Within DFT-HSE06, a neutral vacant tantalum site in tetragonal GaPt6Ta [P4/mmm, #123] (32-atom supercell, referenced to the pure elements) (remark: doubtful: it includes the strain energy of another functional's geometry) is found to have a defect formation energy of 3.89 eV.

tetragonal GaSeZr [P4/nmm, #129] was studied in v2-sregTM, where its near-Fermi-level density of states (DOS, window half-width ≈ 0.2 eV) equals 0.496 states/eV per atom.

Arsenic on the selenium site in antifluorite Na2Se [Fm-3m, #225] (1/8 substitution) was studied in DD-r²SCANH, where its net spin magnetisation per cell equals 1 μB and its largest atomic spin magnetic moment equals 0.355 μB.

monoclinic MnSe4Sn [C2/m, #12] was studied in optB86b-vdW (remark: doubtful: it includes the strain energy of another functional's geometry), where its ΔEf equals -0.36 eV per atom.

monoclinic CoCu3Pt2Ti2 [Pm, #6] was studied in PET-OMat-S (machine-learned potential), where its polycrystalline shear modulus in the Voigt-Reuss-Hill approximation equals 66.96 GPa, its E_Hill equals 178.1 GPa, its highest Gamma-point phonon wavenumber of the calculated cell equals 268.5 cm-1, its E_mix (ref. TiPtCu2 and TiPtCo2, both P21/m) equals 12.96 meV per atom, its νH equals 0.330 and its longitudinal acoustic velocity (polycrystalline average) equals 4.837 km/s.

Ba2AlGa3O8 [P3] was studied in DFT-r2SCAN (remark: doubtful), where its reciprocal of the direction-averaged inverse hole effective mass equals 2.464 m_e.

Within MS0, the tetragonal AlIn4P4Sb (100) surface [I-4m2, #119] (t_film = 4.2 Å) is found to have an electron affinity (EA) of 3.44 eV.

Within DFT-r2SCAN, a neutral magnesium-on-antimony antisite defect in hexagonal Mg7Sb [P-6m2, #187] (supercell size: 48 atoms) is found to have a mean outward displacement of first-shell atoms from the defect site of 0.007 angstrom and a max. displacement of host atoms of 0.021 angstrom.

Within DFT-r2SCAN, selenium on the boron site in wurtzite BP [P6_3mc, #186] (1/36 substitution) is found to have a computed energy gap between occupied and unoccupied states of 0.000 eV.

Within DFT-r2SCAN, Cd substituting for In (site 2 of 4) in In2AsSb [P1] (1 in 16) is found to have a length of lattice vector a of 4.451 angstrom, a unit-cell edge length b of 7.741 angstrom, a lattice parameter c of 7.781 angstrom and a ⟨d⟩ from the doped site to its 4 NNs of 2.748 angstrom.

the rhombohedral CaHSbZn (11-20) surface [R-3m, #166] (t_film = 8.6 Å) was studied in DFT-r2SCAN, where its electron affinity (EA) equals 3.00 eV.

monoclinic Au2Sn2Sr3 [C2/m, #12] was studied in PET-OMat-S (machine-learned potential) (remark: without LO-TO splitting), where its top zone-centre optical mode equals 145 cm-1.

Within DFT-PBEsol, niobium on the antimony site (6-fold site) in rhombohedral Sb4Te3 [R-3m, #166] (1/28 substitution) (remark: doubtful) is found to have a net spin magnetisation per cell of 2 μB.

Within DFT-HSE06, cubic CIn2OY6 [Fm-3m, #225] is found to have a near-Fermi-level density of states (DOS, window half-width ≈ 0.4 eV) of 0.365 states/eV per atom.

Aluminum on the indium site (site 4 of 4) in rhombohedral CdIn4P4S [R3m, #160] (1/16 substitution) was studied in MACE-MPA-0 (machine-learned potential), where its energy of substitution equals -0.68 eV.

A neutral vacant niobium site (site 3 of 6) in orthorhombic Nb14PtSn [Cmmm, #65] (supercell size: 32 atoms) was studied in DFT-PBEsol, where its near-Fermi-level density of states (DOS, window half-width ≈ 0.4 eV) equals 1.048 states/eV per atom.

the tetragonal NiPtTiZn (100) surface [I-4m2, #119] (t_film = 5.7 Å) was studied in rMS-RPBEl (remark: doubtful: it includes the strain energy of another functional's geometry), where its surface energy γ equals 2.10 J/m^2.

Within v2-sregTM, CeZn2Al2 [I4/mmm] is found to have a magnetization M of 0.17 Bohr magnetons per atom.

Within DFT-PBEsol, tetragonal Co8Pt [I4/mmm, #139] is found to have a near-Fermi-level density of states (DOS, window half-width ≈ 0.4 eV) of 1.098 states/eV per atom, a spin polarization ratio near the Fermi energy of -58.13 % and a largest atomic spin magnetic moment of 1.731 μB.

the tetragonal AgGa5Mg4 (101) surface [P4/mmm, #123] (t_film = 6.0 Å) was studied in BEEF-vdW, where its computed bandgap equals 0.00 eV.

Within SevenNet-0 (machine-learned potential), Au substituting for Cu (6-fold site) in SrPtCu4 [P-6m2] (1 in 24) is found to have an energy of substitution of -0.42 eV.

Se substituting for As (next to 2 Cu and 2 Ge) in CuGe2As3 [Cm] (1 in 15) was studied in PET-OMAD-S (machine-learned potential), where its energy of substitution equals -0.16 eV.

Within DFT (LDA), monoclinic Bi4Cl4S2SeTe [Cm, #8] (remark: doubtful: it includes the strain energy of another functional's geometry) is found to have an E_mix (ref. Bi2STeCl2 and Bi2SSeCl2, both P3m1) of 1.462 meV per atom.

Oxygen on the nitrogen site (site 4 of 5) in monoclinic Al4N5Sc [Cm, #8] (1/15 substitution) was studied in DFT-PBEsol (remark: doubtful), where its net spin magnetisation per cell equals 0.251 μB and its largest atomic spin magnetic moment equals 0.031 μB.